LiPtCd2 (space group #225), in the unit cell of LiPtIn2
functional: DFT-PBE
D(E) averaged from about 0.2 eV below to about 0.2 eV above EF: 0.341 states/eV per atom
mean carrier speed at the Fermi energy: 9.905 10⁵ m/s

CsCl-type SrCd
functional: PW91
D(E) averaged from about 0.2 eV below to about 0.2 eV above EF: 0.747 states/eV per atom
mean carrier speed at the Fermi energy: 5.562 10⁵ m/s

TaTiRu3Co3 (space group #99)
functional: SCAN
D(E) averaged from about 0.2 eV below to about 0.2 eV above EF: 1.098 states/eV per atom

HfWN2 (space group #187)
functional: DFT-r2SCAN
D(E) averaged from about 0.2 eV below to about 0.2 eV above EF: 0.307 states/eV per atom

CoNi2Cu (space group #156)
functional: DFT-PBEsol
D(E) averaged from about 0.2 eV below to about 0.2 eV above EF: 1.150 states/eV per atom
mean carrier speed at the Fermi energy: 2.584 10⁵ m/s
spin polarization near the Fermi level: -68.50 %
largest on-site spin moment: 1.625 μB
ħω_p (directional average): 5.840 eV
basal-plane Drude plasma energy ħω_p: 6.150 eV

zinc blende GaBi (space group #216), +0.5% axial strain in the [110] direction
functional: rSCAN
D(E) averaged from about 0.2 eV below to about 0.2 eV above EF: 0.062 states/eV per atom

CuInO2 (space group #99)
functional: DFT-PBEsol
D(E) averaged from about 0.2 eV below to about 0.2 eV above EF: 0.379 states/eV per atom
mean carrier speed at the Fermi energy: 4.849 10⁵ m/s

InGaPSb (space group #160)
functional: DFT (LDA)
D(E) averaged from about 0.2 eV below to about 0.2 eV above EF: 0.165 states/eV per atom
mean carrier speed at the Fermi energy: 3.701 10⁵ m/s

TaWMo2N4 (space group #156)
functional: DFT-PBE
D(E) averaged from about 0.2 eV below to about 0.2 eV above EF: 0.344 states/eV per atom

ordered RuGe0.25Si0.75 (space group #6)
functional: DFT-PBE
D(E) averaged from about 0.2 eV below to about 0.2 eV above EF: 0.674 states/eV per atom

ordered GaP0.5Sb0.5 (space group #160), (0001) biaxial strain, ε = -2%
functional: revTPSS
D(E) averaged from about 0.2 eV below to about 0.2 eV above EF: 0.033 states/eV per atom
E_strain: 8.480 meV atom⁻¹
average in-plane normal stress (+ tensile, − compressive): -2.795 GPa

AgAu2Pt (space group F-43m), on the lattice of AgAu2In
functional: RPBE
D(E) averaged from about 0.2 eV below to about 0.2 eV above EF: 0.353 states/eV per atom
mean carrier speed at the Fermi energy: 8.202 10⁵ m/s